Simulation summary

Within r2SCAN, NZP (NaZr2(PO4)3) is found to have a highest phonon frequency of 1239 cm-1, a highest longitudinal phonon frequency at gamma of 1239 cm-1, a mean phonon frequency of 475 cm-1, a Debye temperature of the mean phonon frequency of 911 K, a widest phonon gap of 340 cm-1 and a zero point energy of 88.3 meV/atom.

Within r2SCAN+U, Zn2FeSbO6 (R3, no. 146) is found to have a highest phonon frequency of 715 cm-1, a highest longitudinal phonon frequency at gamma of 706 cm-1, a mean phonon frequency of 351 cm-1, a Debye temperature of the mean phonon frequency of 673 K, a widest phonon gap of 39 cm-1 and a zero point energy of 65.3 meV/atom.

ilmenite-type NaBiO3 was studied in r2SCAN, where its highest phonon frequency equals 582 cm-1, its highest longitudinal phonon frequency at gamma equals 581 cm-1, its mean phonon frequency equals 308 cm-1, its Debye temperature of the mean phonon frequency equals 591 K, its widest phonon gap equals 67 cm-1 and its zero point energy equals 57.3 meV/atom.

CaSnRuO6 (P-31c, no. 163) was studied in r2SCAN (remark: may be too low, without LO-TO splitting), where its highest phonon frequency equals 686 cm-1.

SbAsTe3 (C2/m, no. 12) was studied in r2SCAN+rVV10, where its highest phonon frequency equals 195 cm-1, its mean phonon frequency equals 98 cm-1, its Debye temperature of the mean phonon frequency equals 188 K, its widest phonon gap equals 6 cm-1, its zero point energy equals 18.3 meV/atom and its isochoric specific heat at 298 K equals 0.210 J/(g K).

Measurements on ZnGeP2 (I-42d) find a Debye temperature of 428 K (low-temperature limit, T to 0 K). ZnGeP2 (P-4m2, no. 115) was studied in r2SCAN, where its highest phonon frequency equals 406 cm-1, its highest longitudinal phonon frequency at gamma equals 399 cm-1, its mean phonon frequency equals 245 cm-1, its Debye temperature of the mean phonon frequency equals 470 K, its widest phonon gap equals 74 cm-1 and its zero point energy equals 45.5 meV/atom.

Within r2SCAN, Ca2PtO4 (Cmmm) is found to have a highest phonon frequency of 608 cm-1, a highest longitudinal phonon frequency at gamma of 608 cm-1, a mean phonon frequency of 346 cm-1, a Debye temperature of the mean phonon frequency of 663 K, a widest phonon gap of 0 cm-1 and a zero point energy of 64.3 meV/atom.

Within r2SCAN, matlockite-type SrClF (P4/nmm) is found to have a highest phonon frequency of 377 cm-1, a highest longitudinal phonon frequency at gamma of 376 cm-1, a mean phonon frequency of 181 cm-1, a Debye temperature of the mean phonon frequency of 347 K, a widest phonon gap of 0 cm-1 and a zero point energy of 33.6 meV/atom.

Within r2SCAN, L12 HfAl3 (Pm-3m, no. 221) is found to have a highest phonon frequency of 345 cm-1, a mean phonon frequency of 228 cm-1, a Debye temperature of the mean phonon frequency of 437 K, a widest phonon gap of 23 cm-1, a zero point energy of 42.4 meV/atom and an isochoric specific heat at 298 K of 0.344 J/(g K).

calciborite (CaB2O4) was studied in r2SCAN, where its highest phonon frequency equals 1454 cm-1, its mean phonon frequency equals 604 cm-1, its Debye temperature of the mean phonon frequency equals 1159 K, its widest phonon gap equals 144 cm-1, its zero point energy equals 112.3 meV/atom and its isochoric specific heat at 298 K equals 0.780 J/(g K).

Within r2SCAN, SrAlIO6 (P-31c, no. 163) is found to have a highest phonon frequency of 791 cm-1, a highest longitudinal phonon frequency at gamma of 791 cm-1, a mean phonon frequency of 415 cm-1, a Debye temperature of the mean phonon frequency of 796 K, a widest phonon gap of 11 cm-1 and a zero point energy of 77.2 meV/atom.

MnScInS4 (Imma) was studied in r2SCAN (remark: may be too low, without LO-TO splitting), where its highest phonon frequency equals 381 cm-1.